Calculated properties

Compound  Case  Method  Average C–Al bond length over 3 bonds to the defect C [Å]
aluminum nitride  vacancy-C pair (V_N–C_N), charge 0, Cs symmetry  PBEsol at r2SCAN's lattice  1.887